Simulation summary

[r²SCAN+SOC] tetragonal Zr7Mo (P4/mmm, #123): density of states within about 0.2 eV of the Fermi energy = 1.483 states/eV per atom
[r²SCAN] tetragonal CePdAs2 (P4/nmm, #129): density of states within about 0.2 eV of the Fermi energy = 0.887 states/eV per atom, modulus of rigidity (Hill average) = 45.92 GPa, Hill-averaged Young's modulus = 119.9 GPa, c11 = 171.0 GPa, c12 = 77.01 GPa, c13 = 70.02 GPa
[PBEsol] rhombohedral BaIr (R-3m, #166): density of states within about 0.2 eV of the Fermi energy = 1.420 states/eV per atom, average Fermi velocity = 2.597 10⁵ m/s
[MGGAC] monoclinic AuPTe (Cm, #8), -2.4% uniaxial strain along [010]: density of states within about 0.2 eV of the Fermi energy = 0.253 states/eV per atom
[r²SCAN] Cd4S2SeTe (R3m): density of states within about 0.2 eV of the Fermi energy = 0.135 states/eV per atom
[vdW-DF2] tetragonal Nb3Te2 (I4/mmm, #139), +1.5% uniaxial strain along [110], other dimensions held: density of states within about 0.2 eV of the Fermi energy = 0.514 states/eV per atom
[rMS-RPBEl] orthorhombic NiSi2P3 (Imm2, #44), +1.5% uniaxial strain along [001]: density of states within about 0.2 eV of the Fermi energy = 0.203 states/eV per atom
[LAK] Pd2GeSi (P21), on the lattice of Ni2GeSi: density of states within about 0.2 eV of the Fermi energy = 0.253 states/eV per atom
[PBEsol] hexagonal MoP (molybdenum monophosphide) (P63/mmc, #194), +2% biaxial strain in the (0001) plane, other dimensions held: density of states within about 0.2 eV of the Fermi energy = 0.432 states/eV per atom, average Fermi velocity = 5.831 10⁵ m/s, strain energy = 15.73 meV per atom, ⟨σ∥⟩ (tension positive) = 8.776 GPa
[HSE06] Zr2RhCu3Al2 (P3m1): density of states within about 0.2 eV of the Fermi energy = 0.476 states/eV per atom
[r²SCAN] monoclinic Zr2Ni2Cu (C2/c, #15): density of states within about 0.2 eV of the Fermi energy = 0.787 states/eV per atom
[optB88-vdW] tetragonal TaHgCu (P4/nmm, #129), on the lattice of TaAgCu: density of states within about 0.2 eV of the Fermi energy = 0.515 states/eV per atom